First-principles data

PET-MAD-S 1.6 (machine-learned potential) gives Al2NP (space group Pmn2_1, No. 31) a polycrystalline shear modulus in the Voigt-Reuss-Hill approximation of 65.85 GPa, a modulus of elasticity (Hill average) of 168.4 GPa, a VRH Poisson's ratio of 0.279, an estimated Vickers hardness (empirical correlation) of 9.943 GPa, a longitudinal sound velocity vl (polycrystalline) of 8.746 km/s and a polycrystalline shear wave velocity of 4.846 km/s.

SevenNet-0 (machine-learned potential) gives Ga2Cu2ScY (space group P-3m1, No. 164) a polycrystalline shear modulus in the Voigt-Reuss-Hill approximation of 28.11 GPa, a modulus of elasticity (Hill average) of 75.61 GPa, an elastic stiffness c11 of 145.3 GPa, an elastic stiffness c12 of 83.46 GPa, an elastic stiffness c13 of 54.87 GPa and an elastic stiffness c33 of 90.04 GPa.

MACE-MPA-0 (machine-learned potential) gives MoNb3CN2 (space group Immm, No. 71) a polycrystalline shear modulus in the Voigt-Reuss-Hill approximation of 101.6 GPa, a modulus of elasticity (Hill average) of 271.9 GPa, a VRH Poisson's ratio of 0.338, a longitudinal sound velocity vl (polycrystalline) of 7.128 km/s, a polycrystalline shear wave velocity of 3.526 km/s and a Debye characteristic temperature from elastic data of 514.2 K.

MACE-MPA-0 (machine-learned potential) predicts that ZnRuNa2C6N6 (space group Fm-3m, No. 225) has a polycrystalline shear modulus in the Voigt-Reuss-Hill approximation of 8.88 GPa, a modulus of elasticity (Hill average) of 25.50 GPa, an elastic stiffness c11 of 92.82 GPa, an elastic stiffness c12 of 51.83 GPa, an elastic stiffness c44 of 4.68 GPa and a VRH Poisson's ratio of 0.435.